{"compound": "P2* → 2 P* on Ru(10-15)", "method": "optB88-vdW//rev-vdW-DF2", "remark": "not checked against measurements", "reaction energy with each species adsorbed separately [eV]": -1.75}